Crystal & Symmetry & Case & Method & Remark & Result \\
\hline
Sb substituting for Si at the coincidence interface of C54 TiSi2(001) with bcc Ta(110) & - & substituting for Si 0.8 Å from the interface plane, one solute atom per 1.18 nm², matched at 6:15 surface cells, rotated by 10.7°, Ta strained by 1.6% and 0.2%, with a the shortest axis and c the longest & r²SCAN & not checked against measurements; an idealized interface, with no sites tried inside the Ta & energy of the segregated solute minus that of the solute on a substitutional site in bulk TiSi$_{2}$ -0.23 eV \\
SiH2(NEt2)2 adsorbed on bare Cu2O(111) & - & coverage 0.81 per nm², reacted: split into SiC8H21N2 (on Cu and O) and H (on Cu), 1 Si-H bond opened & HSE06-D3//r2SCAN+rVV10 & not checked against measurements; other products may be lower & energy change on reactive adsorption of the gas-phase molecule (negative if exothermic) -3.61 eV \\
GaP & #216 & Sb substituting for Ga at the (111) coherent twin boundary, rotation twin, q = 0, ΔE = E(defect at twin) − E(defect in bulk) & r2SCAN (VASP) & not checked against measurements & relative energy of the site in a hexagonally stacked layer 1.2 Å from the fault centre towards the anion-terminated face -0.067 eV; E$_{seg}$ (cubic stacking, 2.0 Å from the fault midplane toward the cation face) -0.207 eV; site energy at 4.3 Å from the fault center toward the anion face (cubic stacking) 0.021 eV; E$_{seg}$ (cubic stacking, 5.1 Å from the fault midplane toward the cation face) 0.005 eV; site energy at 7.5 Å from the fault center toward the anion face (cubic stacking) 0.001 eV \\
crystalline InAlP$_{2}$ (P-4m2) with 3.4×10²⁰ cm⁻³ of Sn impurities at 3.12% Al-site occupancy & - & neutral dopants arranged periodically in an ordered alloy, fixed undoped r2SCAN cell, without spin-orbit interaction & LAK on r2SCAN geometries & not checked against measurements & v$_{doped}$/v$_{undoped}$ (conduction band velocity, supercell folding corrected, at the filling level for one electron per dopant) 0.97; spectral weight of the unfolded conduction band at the level corresponding to one electron per dopant 93 %; proportion of conduction-band wavefunction weight on Sn sites at E$_{F}$ assuming one electron per dopant 5.1 %; fraction of the conduction band on the replaced host atom prior to doping, at the filling level for one electron per dopant 0.6 % \\
aqueous conversion of [Ru(NO3)(OH)3(H2O)2] (octahedral, triplet, ligand bound by 1 O) to [Ru(NO3)(OH)3(H2O)2] (octahedral, singlet, ligand bound by 1 O) & - & ligand, in any protonation state: nitrate & r2SCAN-D4/SMD//B3LYP-D4 with no outer waters & not checked against measurements & standard ΔG at 25 °C 18.0 kJ/mol \\
In-Ga-Zn oxide (amorphous, 1:2:1 metal atomic ratio) & - & Zn atom (bonded to 5 O; 3.57 Å from the defect) at interstitial H (charge -1; as H on metal; nearest metals In at 1.7 Å, Ga at 2.5 Å, Ga at 3.1 Å, Ga at 3.1 Å and In at 3.2 Å) & LAK on r2SCAN geometries & such values missed their lab check; a learned potential made the glass; usually not the lowest form at this charge; the sign means little, as η is near 1 & ⁶⁷Zn quadrupolar coupling constant C_Q -10.3 MHz \\
unsupported (-111) nanosheet comprising 6 cationic layers of m-HfO$_{2}$ (P21/c) & - & 2×1 supercell, non-passivated, 2 Y_Hf and 1 V_O in each 87 Å² cell, dopants placed in the interior (middle) layers & r2SCAN+rVV10 & not checked against measurements & average effective coordination number of Y 6.25; avg. bond length (Y) 2.244 Å; average Bader charge of Y 2.23 e; Y–Y nearest-neighbour separation 3.49 Å; closest Y-to-O-vacancy distance 2.00 Å; avg. bond-vector change (far from dopants) 0.02 Å \\
otherwise clean InN(10-10) surface & - & reaction NH3(g) + C2H5* → NH2* + C2H6(g) (exchange with a surface group; the molecule's H atom bonds to the surface group's C atom, and the rest of the molecule stays on the surface) at a surface In atom, adjacent N-H group, surface supercell of 1.61 nm² & r2SCAN+rVV10 & not checked against measurements & E$_{ads}$ before reaction (negative = bound) -1.50 eV; ΔE$_{rxn}$ from the separated reactants to the separated products -0.62 eV; reaction energy to the adsorbed product state, referenced to the separated reactants, before desorption -0.34 eV \\
Y atom inserted into amorphous TiO$_{2}$ & - & +3 charge state, Fermi level at the middle of the gap, averaged over supercells using the most stable site in each & r2SCAN+rVV10 on r2SCAN geometries & not checked against measurements; a learned potential made the glass; the glass settled further in some cells & E$_{sol}$ (ref. bulk Y) -9.71 eV; solution energy relative to a free Y atom -14.04 eV \\
amorphous InGaZnO$_{4}$ generated with a cooling rate of 3 K/ps & - & O atom (bonded to 1 In and 2 Zn; 3.54 Å from the defect) at an O vacancy holding one H (charge -1; as H on metal; the missing O was bonded to 3 Ga; nearest metals Ga at 1.7 Å, Ga at 2.0 Å, Ga at 2.2 Å, Ga at 3.0 Å and Zn at 3.3 Å) & r²SCAN & not checked against measurements; a learned potential made the glass; metals trap two of the electrons, and in HSE06 such forms are almost never as stable as charge +1; without the cell's charged background, about 0.2 eV higher per unit of positive charge; with the core hole its sign may differ & initial-state O 1s core-level binding energy shift relative to the O average in the defect-free film -0.95 eV; defect-induced initial-state shift in the O 1s binding energy of the same atom -0.02 eV \\
added V atom in a-Ta$_{50}$C$_{25}$N$_{25}$ & - & relaxation started from the biggest holes in the network, averaged over sites & r²SCAN & a learned potential made the glass & Bader charge of V at the saddle point of the lowest-barrier hop 1.07 e; V Bader volume in the transition state for the lowest-barrier migration hop 10.4 Å3; local magnetic moment of V at the transition state of the lowest-barrier jump 0.4 Bohr magnetons; distance between V and the closest neighboring atom at the saddle point of the lowest-barrier jump 1.95 Å \\
AlI3 adsorbed on Al/Ir-terminated IrAl(110) precovered with 2.9 CH2CHCH2 per nm² & - & 1.02 nm² cell & r2SCAN+rVV10//rev-vdW-DF2 & the same calculation in rev-vdW-DF2 missed its lab check on clean surfaces; it may split as it lands & weakening of adsorption relative to the clean surface (positive if weaker) 0.66 eV \\
clean Co(0001) & - & etch step CF4(g) → CF3 (near the surface, with no covalent bond to it) + F (on 3 Co) (CF4 breaking its C-F bond), in-plane supercell area: 0.84 nm2 & r2SCAN+rVV10 & - & zero-point vibrational energy correction to the barrier from the adsorbed state -0.09 eV; zero-point correction to the apparent activation barrier, measured from the separated reactants -0.08 eV; ZPE correction to the adsorption energy before reaction 0.01 eV; zero-point correction to ΔE$_{r}$, infinitely separated reactants to product -0.08 eV \\
decomposition of adsorbed SiHF$_{2}$ to adsorbed SiF$_{2}$ and adsorbed H on silicon-terminated HfSi(210) (indexed with b < c < a) & - & - & harmonic transition-state theory on RPBE//rev-vdW-DF2 & - & lg(k$_{fwd}$/s⁻¹) at 200 °C 10.2; lg(k$_{fwd}$/s⁻¹) at 300 °C 10.7; lg(k$_{fwd}$/s⁻¹) at 400 °C 11.0; log10(k$_{rev}$/s⁻¹) at 300 °C, per site at unit coverages 11.7 \\
TiI on Al(CH$_{3}$)-covered, Al-terminated Al$_{3}$Ti(110) (Al(CH$_{3}$) coverage 5.7 nm⁻²) & - & periodic surface cell of 1.4 square nanometres & rev-vdW-DF2 & the layer rearranges into a lower form than its reference; the search may have missed a lower arrangement of the layer & d$_{min}$(Ti–Al), adsorbate Ti to surface Al 2.73 Å; shortest Ti(adsorbate)–Ti(surface) bond length 2.78 Å; d$_{min}$(I–Al), adsorbate I to surface Al 3.03 Å; titanium–iodine bond length in the adsorbate 2.88 Å \\
NH$_{2}$ adsorbate on β-phase Si$_{3}$N$_{4}$(0001) with 6.0 Cl and 6.0 NH per nm² & - & coverage 0.67 per nm², reacted: its N on 1 Si, Cl came loose from the slab, and in the surface 1 Si-Cl bond opened & RPBE-D3//r2SCAN+rVV10 & not checked against measurements; other products may be lower & energy change on reactive adsorption of the gas-phase molecule (negative if exothermic) -0.86 eV \\
CH$_{3}$COOH + SiF$_{3}$(OSiH$_{3}$) → SiF$_{3}$(OC(O)(CH$_{3}$)) + SiH$_{3}$(OH) in water & - & non-ionized species at 1 mol·L⁻¹ in pure water, solvent not modeled explicitly & DLPNO-CCSD(T)/CBS//B3LYP-D4 plus ωB97M-V/SMD solvation & checked against only a few measurements & ΔG of reaction (25 °C) 42.2 kJ/mol \\
gaseous Ge(OH)(iPr-amd) & - & name: (N,N'-diisopropylacetamidinato)(hydroxo)germanium & binary-encounter-Bethe (BEB) theory on G0W0 levels//ωB97X-D3(BJ) & not checked against measurements & energy of the electron-impact ionisation cross-section maximum 74 eV \\
amorphous Ga-Zn oxide (Ga:Zn = 1:2) & - & O atom (neighbours Ga at 1.86 Å (which has 4 O), Zn at 2.01 Å (3 O), Zn at 2.05 Å (4 O), Zn at 2.15 Å (4 O); 2.57 Å from the defect) at an O vacancy with one H 3.9 Å away (charge -1; as H on metal; the missing O was bonded to 1 Ga and 3 Zn; the metals nearest to the vacant site are Zn at 1.5 Å, Zn at 1.6 Å, Zn at 1.8 Å, Zn at 2.0 Å and Zn at 3.3 Å) & r2SCAN ΔSCF & not checked against measurements; a learned potential made the glass; metals trap two of the electrons, and in HSE06 such forms are almost never as stable as charge +1; without the cell's charged background, about 0.2 eV higher per unit of positive charge & XPS chemical shift ΔE$_{b}$ of the O 1s level relative to its mean in the defect-free film 0.15 eV \\
amorphous In-Ga-Zn oxide (In:Ga:Zn = 1:3:2) & - & O atom (bonded to 1 In, 1 Ga and 2 Zn; 3.50 Å from the defect) at an O vacancy with one H 3.9 Å away (charge -1; as H on metal; the missing O was bonded to 1 Ga and 3 Zn; the metals nearest to the vacant site are Ga at 1.6 Å, Zn at 1.6 Å, Ga at 2.0 Å, Ga at 3.2 Å and Ga at 3.3 Å) & LAK on r2SCAN geometries & such values missed their lab check; a learned potential made the glass; it may ionize in a larger cell; metals trap two of the electrons, and in HSE06 such forms are almost never as stable as charge +1 & ¹⁷O quadrupolar coupling constant C_Q -1.26 MHz \\
reaction Ru(dmbd)(CO)3* → Ru(CH3C(CH2)C(CH2)CH2)(CO)3* + H* on Al-terminated RuAl(100) precovered with 16.1 H per nm² & - & 1.61 nm² cell, dmbd: 2,3-dimethylbutadiene & harmonic transition-state theory on optB88-vdW//rev-vdW-DF2 & the same calculation in rev-vdW-DF2 missed its lab check on clean surfaces' barriers; may be too fast, as any rise to the separated fragments isn't counted & lg(k$_{fwd}$/s⁻¹) at 200 °C 5.6; lg(k$_{fwd}$/s⁻¹) at 300 °C 6.9; lg(k$_{fwd}$/s⁻¹) at 400 °C 7.7; decadic logarithm of the reactive sticking coefficient at 300 °C in the absence of blocking by the layer 0.0 \\
chlorinated (-111)-oriented slab of monoclinic HfO$_{2}$ with 9.2 × 10¹⁴ chlorine atoms per cm² & - & reaction Hf* + 4 Cl* + 3 Htfac(g) → Hf vacancy + HfCl(tfac)3(g) + 3 HCl(g) (tfac = trifluoroacetylacetonate) at a top Hf atom (originally bonded to 4 O and 3 Cl), in-plane supercell area: 1.31 nm2 & ωB97M-V//r2SCAN+rVV10 & r2SCAN+rVV10 missed its lab check on which materials etch; includes the strain of a crowded layer; may include a rearrangement of the surface & total reaction energy per atom removed 0.50 eV \\
OsAl & #221 & vacancy-assisted lanthanum migration, starting from an La_Os–V_Os pair, whose minimum-energy arrangement puts La on the Al sublattice & RPBE on r2SCAN geometries & not checked against measurements; the host rearranges differently round the pair and the lone vacancy & vacancy–solute binding energy, positive for attraction 0.43 eV \\
Mo$_{5}$Si$_{3}$ & #140 & W$_{5}$Si$_{3}$-type, (010)[001] shear, other stress components relaxed & r²SCAN & - & strain energy at 1.4% shear strain 1.0 meV atom⁻¹; strain energy at 3.5% shear strain 6.2 meV atom⁻¹; strain energy at 7% shear strain 24.5 meV atom⁻¹; strain energy at 10.5% shear strain 54.0 meV atom⁻¹; strain energy at 14% shear strain 92.9 meV atom⁻¹; strain energy at 17.5% shear strain 138.9 meV atom⁻¹ \\